DFT results

silver manganese plutonium oxide (Ag2MnPuO6) (No. 2) by r2SCAN+U => net moment 0.5 μB/atom
La-Pd-Zn compound LaPdZn3 (No. 194) by r2SCAN meta-GGA => interband ε2 (3 eV) 7.3, interband ε2 (5 eV) 6.9
FeO6RaTe (No. 149) by HSE06 hybrid DFT => calculated least direct gap 1.52 eV, calculated band gap with spin-orbit coupling 1.45 eV
Nb-V-W-Ru compound NbVWRu (No. 216) by r2SCAN meta-GGA => interband ε2 (3 eV) 25, interband ε2 (5 eV) 16
V-Ru-Ga compound V5RuGa2 (No. 115) by r2SCAN meta-GGA => absorption of a small sphere in water (400 to 700 nm) 11 μm²/μm³, absorption of a small sphere in water (700 to 1350 nm) 3.4 μm²/μm³
W-Al compound WAl3 (No. 12) by r2SCAN meta-GGA => nearest neighbours (W–Al) 2.57 Å, nearest neighbours (Al–Al) 2.65 Å
AgAuTa2S4 (P-3m1) by r2SCAN meta-GGA => mean Bader basin volume (Ag) 22.3 Å³, mean Bader basin volume (Au) 23.1 Å³, mean Bader basin volume (Ta) 13.2 Å³, mean Bader basin volume (S) 19.5 Å³
Ti45Se16 (C2/m) by r2SCAN meta-GGA (remark: metallic, and in good metals electrons carry most of the heat) => bulk over shear modulus 1.84, longitudinal sound speed 6.26 km/s, transverse sound speed 3.52 km/s, mean sound speed 3.91 km/s, Debye temperature 458 K, minimum lattice thermal conductivity 1.1 W/(m K)
Rb2(C6HO4Cl2)2(C6H2O4Cl2)·6H2O (No. 2) by r2SCAN+rVV10 => mean electron mass 9.60 m_e
Sr-Mg-In compound Sr2Mg3In2 (No. 12) by r2SCAN meta-GGA => elastic constant (C44) 23.6 GPa, elastic constant (C55) 12.2 GPa, elastic constant (C66) 24.1 GPa, elastic constant (C15) 1.6 GPa, elastic constant (C25) -6.2 GPa, elastic constant (C35) 5.9 GPa
pyrochlore Mn2O7Sc2 by r2SCAN+U shifted to the HSE06 gap => onset of direct absorption at 10 per μm 3.51 eV, direct absorption at 589 nm 0.00 per μm, efficiency of an ideal solar cell 0.5 μm thick by direct absorption 5.0 %
V-Ni-Ru-Rh compound VNiRuRh (No. 47) by r2SCAN meta-GGA (remark: metallic, and in good metals electrons carry most of the heat) => bulk over shear modulus 1.93, longitudinal sound speed 6.69 km/s, transverse sound speed 3.71 km/s, mean sound speed 4.13 km/s, Debye temperature 528 K, minimum lattice thermal conductivity 1.4 W/(m K)
CsHgNpTe3 (Cmcm) by r2SCAN+rVV10 => energy above hull 0.0 meV/atom, cohesive energy 3.38 eV/atom, density 6.98 g/cm³, formation energy with spin-orbit coupling -1.027 eV/atom
VRhIrZn (F-43m) by r2SCAN meta-GGA => states at the Fermi level per eV per atom of its element (V 3d) 1.91, states at the Fermi level per eV per atom of its element (Rh 4d) 0.71, states at the Fermi level per eV per atom of its element (Ir 5d) 0.55, states at the Fermi level per eV per atom of its element (Zn 3d) 0.010
zirconium nickel antimonide (ZrNi9Sb2) (No. 123) by r2SCAN meta-GGA => shear modulus 79.4 GPa, Young's modulus 209 GPa, Poisson ratio 0.31, density 9.44 g/cm³, hydrostatic bulk modulus 187 GPa, universal anisotropy index 0.19
Sr-Ni-Ir-Al compound Sr2NiIrAl4 (No. 38) by r2SCAN meta-GGA => colour CIELAB (L*) 74, colour CIELAB (a*) 4, colour CIELAB (b*) 11, colour CIELAB (C*) 12